Simulation summary

Within r2SCAN+rVV10, Ag₂WSe₄ in I4̄2m is found to have a magnetic moment per atom of 0.00 μB per atom.
Ta₂Ni₃S₈ in Pbam was studied in r2SCAN, where its magnetic moment per atom equals 0.00 μB per atom.
HgInAsSe in R3m was studied in r2SCAN, where its magnetic moment per atom equals 0.00 μB per atom.
Within HSE06+D3, PbBiO₂I (lead bismuth oxyiodide) in I4mm is found to have a magnetic moment per atom of 0.00 μB per atom.
HfBe₂ in P6/mmm was studied in PBEsol, where its magnetic moment per atom equals 0.00 μB per atom.
Er₂TeO₆ in P4₂/mnm was studied in HSE06 (remark: 4f moments left out), where its magnetic moment per atom equals 0.00 μB per atom.
chalcopyrite zinc silicon arsenide was studied in HSEsol, where its magnetic moment per atom equals 0.00 μB per atom.
Y₃HfN₄ in Cmmm was studied in r2SCAN, where its magnetic moment per atom equals 0.00 μB per atom.
V₆MoMn in P4/mmm was studied in r2SCAN, where its magnetic moment per atom equals 0.00 μB per atom.
Within rev-vdW-DF2, Cs₂(O₂)Br in C2/m (remark: the magnetic order is undecided) is found to have a magnetic moment per atom of 0.20 μB per atom.
Within r2SCAN+rVV10, Rb₂U₃O₈(TeO₃)₂ in P1̄ is found to have a magnetic moment per atom of 0.00 μB per atom.
MnIrO₄ in Cmmm was studied in r2SCAN+rVV10, where its magnetic moment per atom equals 0.35 μB per atom.
Li9NS3 in Pm-3m was studied in HSE06+D3, where its magnetic moment per atom equals 0.00 μB per atom.
Sr2SnO4 in Cmce was studied in HSE06, where its magnetic moment per atom equals 0.00 μB per atom.
Li3Nb7O19 in P63/m was studied in r2SCANh, where its magnetic moment per atom equals 0.00 μB per atom.
Within r2SCANh, Bi₂Pt₂O₇ (bismuth platinate) in Fd3̄m is found to have a magnetic moment per atom of 0.00 μB per atom.